{"compound": "SiO₂/4H-SiC (polar faces)", "system": "Si atom (bonded to 3 C at 1.86 to 1.88 Å; 2.7 Å from the defect's centre; 0.9 Å into the 4H-SiC from the interface at the Si face (0001) of 4H-SiC) at interstitial H (charge 0; spin moment 1 μB; 1.2 Å into the amorphous SiO2 from the interface at the Si face (0001) of 4H-SiC) in a stack", "method": "HSE06 ΔSCF", "remark": "atoms' shifts narrowly missed their lab check; one small model of the interface; the mean of any spin-split line; the frozen core made Si's shifts 12% too large in test molecules", "change in the same atom's Si 2p binding energy on introducing the defect [eV]": -0.39}